Q: What does rigid-ion Morse (force field) give for HP-clinoenstatite MgSiO3 (-2.25% (001) biaxial strain, out-of-plane dimension fixed)?
A: The strain energy per atom is 7.818 meV atom⁻¹ and the ⟨σ_∥⟩ (tension positive) is -5.396 GPa.

Q: What does r²SCAN give for Ge2Sn4SiC (Amm2) (ε = +1.6% along [100], all other strain components zero)?
A: The average nearest-neighbour interatomic distance is 2.344 Å, the shortest Ge–neighbor distance in the first coordination shell is 2.073 Å and the largest Ge–ligand distance in the first coordination shell is 2.073 Å.

Q: What does r²SCAN give for Lu2OSeF2 (R-3m) (-2% equibiaxial strain in (11-20))?
A: The ε_s is 14.

Q: What does HSE06 give for Pd4Ni (I4/mmm) (+1% uniaxial strain along [110])?
A: The density of states N(E) averaged over approximately E_F ± 0.2 eV is 0.482 states/eV per atom, the electron spin polarization in an energy window around E_F is -60.12 %, the largest atomic spin magnetic moment is 1.370 Bohr magnetons, the strain energy per atom is 0.395 meV atom⁻¹ and the axial stress under uniaxial loading (tensile positive) is 0.852 GPa.

Q: What does GFN1-xTB (tight binding) give for ZrS3 (P21/m) (-3% uniaxial strain along [010]) (remark: doubtful: it relaxed to a cell whose proportions differ from the given one's by over 8%)?
A: The frequency of the lowest Γ-point optical mode (negative values denote imaginary frequencies) is 78.49 cm⁻¹.

Task: estimate the PBEsol result for Ba2TaO4 (I4/mmm) (under 2 GPa pressure).
Answer: frequency of the lowest Γ-point optical mode (negative values denote imaginary frequencies) 94.74 cm⁻¹

Q: What does EAM (force field) give for Au4Ni3 (I4/mmm)?
A: The frequency of the lowest Γ-point optical mode (negative values denote imaginary frequencies) is 49.58 cm⁻¹.

Task: estimate the PBEsol result for ordered Mg0.8Zn0.2O (I4/mmm).
Answer: compression modulus 166 GPa

Task: estimate the PBEsol result for LaAuNiZn (R3m).
Answer: density of states N(E) averaged over approximately E_F ± 0.2 eV 0.571 states/eV per atom, ⟨v_F⟩ 4.673 10⁵ m/s, G_Hill 30.62 GPa, VRH-averaged elastic modulus E 82.57 GPa, stiffness matrix element C11 142.5 GPa and stiffness matrix element C12 73.60 GPa

Q: What does B3LYP+SOC give for ordered Hg0.25Zn0.75Se (P-43m)?
A: The average volume per atom is 26 Å3/atom.

Q: What does r²SCAN give for ordered Hg0.125Zn0.875Te (P3m1)?
A: The average volume per atom is 29 Å3/atom.

Task: estimate the SCAN0 result for Al2B3N5 (R3m) (under 5 GPa pressure).
Answer: calculated E_g (direct) 6.307 eV

Q: What does evGW@r2SCAN give for RbBeBr3 (Cmc2_1)?
A: The calculated band gap is 7.6 eV.

Q: What does PET-OMat-S (machine-learned potential) give for Sc5AlN6 (Cmmm)?
A: The average volume per atom is 11 Å3/atom.

Q: What does PBEsol give for Rh3CuTi4 (P4/mmm)?
A: The frequency of the lowest Γ-point optical mode (negative values denote imaginary frequencies) is 68.90 cm⁻¹.

Task: estimate the r²SCAN result for elpasolite Cs2NaInCl6.
Answer: average volume per atom 30 Å3/atom

Q: What does HSE06 give for ordered Ga0.5Al0.5S (Pnma)?
A: The calculated band gap is 1.9 eV.

Task: estimate the r²SCAN result for CsLiMnTe2 (I-4m2) (-1.6% equibiaxial strain in (001)) (remark: not the ground state; without LO-TO splitting).
Answer: highest Γ-point phonon frequency 322 cm⁻¹

Q: What does r²SCAN give for TiZrTa2Si2 (I4mm)?
A: The average volume per atom is 17 Å3/atom.

Q: What does LDA give for Nb2Mo2CN3 (P3m1)?
A: The density of states N(E) averaged over approximately E_F ± 0.2 eV is 0.267 states/eV per atom.

Q: What does v2-sregTM give for PbSi4C5 (I-4)?
A: The effective mass of electrons is 0.35 m_0.

Task: estimate the PET-MAD-S 1.6 (machine-learned potential) result for Au3In (Pm-3m).
Answer: enthalpy of formation -0.1 eV per atom

Task: estimate the WC result for In4P2AsSb (P3m1) (-1% biaxial strain in the (0001) plane).
Answer: average volume per atom 28 Å3/atom

Q: What does SevenNet-l3i5 (machine-learned potential) give for Rh2Co3Ni (C2/m) (ε = +2% along [001], all other strain components zero) (remark: without LO-TO splitting)?
A: The highest Γ-point phonon frequency is 299 cm⁻¹.